{"compound": "In5Ga3As8", "space_group": "P3m1", "system": "neutral As-on-Ga antisite, 32-atom cell, from the pure elements", "method": "r²SCAN+rVV10", "remark": "doubtful: it includes the strain energy of another functional's geometry", "defect formation energy [eV]": 1.89}
{"compound": "Au₂Sr₂Sb", "space_group": "C2/m", "system": "neutral V_{Sb}, 30-atom cell, from the pure elements", "method": "PET-OMAD-S (machine-learned potential)", "defect formation energy [eV]": 2.18}
{"compound": "GaAuSc", "space_group": "P-6m2", "system": "neutral Au_{Sc} (site 2 of 2), 36-atom cell, from the pure elements", "method": "rev-vdW-DF2", "remark": "doubtful: it includes the strain energy of another functional's geometry", "defect formation energy [eV]": 2.09}
{"compound": "Pd₂S₃", "space_group": "Pmmn", "system": "neutral V_{Pd}, 30-atom cell, Pd-rich", "method": "vdW-DF2", "remark": "doubtful: it includes the strain energy of another functional's geometry", "defect formation energy [eV]": 0.61}
{"compound": "Ti4RhCo", "space_group": "P4/mmm", "system": "neutral Co-on-Ti antisite (next to 4 Co, 1 Rh and 9 Ti), 24-atom cell, from the pure elements", "method": "optPBE-vdW", "defect formation energy [eV]": 0.92}
{"compound": "AgPdS₄", "space_group": "P2/c", "system": "neutral S_{Pd}, 24-atom cell, from the pure elements", "method": "r²SCAN+SOC", "remark": "doubtful: it includes the strain energy of another functional's geometry", "defect formation energy [eV]": 1.83}
{"compound": "CuPd₁₂Sb₃", "space_group": "P4/mmm", "system": "neutral Sb_{Pd} (site 4 of 5), 32-atom cell, from the pure elements", "method": "PET-MAD-S 1.6 (machine-learned potential)", "defect formation energy [eV]": -0.16}
{"compound": "Mo₄W₂Ta₃", "space_group": "P-3m1", "system": "neutral V_{Mo} (next to 4 Ta and 4 W), 36-atom cell, from the pure elements", "method": "MACE-MPA-0 (machine-learned potential)", "defect formation energy [eV]": 3.63}
{"compound": "IrFeTi₂", "space_group": "P4/mmm", "system": "neutral V_{Ti}, 32-atom cell, from the pure elements", "method": "PET-OMat-S (machine-learned potential)", "defect formation energy [eV]": 2.26}
{"compound": "GeSi4C2", "space_group": "Cm", "system": "neutral H interstitial, 42-atom cell, from the pure elements", "method": "SCAN", "remark": "doubtful: it includes the strain energy of another functional's geometry", "defect formation energy [eV]": 0.39}
{"compound": "Ga₃BAs₄", "space_group": "P3m1", "system": "neutral Hᵢ, 32-atom cell, from the pure elements", "method": "optB88-vdW", "remark": "doubtful: it includes the strain energy of another functional's geometry", "defect formation energy [eV]": 0.29}
{"compound": "VW₂Ta₂C₅", "space_group": "I4/mmm", "system": "neutral Oᵢ, 50-atom cell, from the pure elements", "method": "DFT-PBEsol", "defect formation energy [eV]": 2.79}
{"compound": "CsNa5Bi2", "space_group": "P3m1", "system": "neutral Na-on-Bi antisite (11-fold site), 32-atom cell, from the pure elements", "method": "PET-OMat-S (machine-learned potential)", "defect formation energy [eV]": 1.94}
{"compound": "Ga3Al5PAs7", "space_group": "Pm", "system": "neutral Ga interstitial, 32-atom cell, from the pure elements", "method": "PET-MAD-S 1.6 (machine-learned potential)", "defect formation energy [eV]": 2.56}
{"compound": "In5S7", "space_group": "C2/m", "system": "neutral S vacancy (site 1 of 4), 36-atom cell, S-rich", "method": "SOGGA", "remark": "doubtful: it includes the strain energy of another functional's geometry", "defect formation energy [eV]": 2.04}
{"compound": "MoV₈Hf₃", "space_group": "Cm", "system": "neutral v_{V} (site 2 of 4), 36-atom cell, from the pure elements", "method": "DFT (r2SCAN)", "defect formation energy [eV]": 2.28}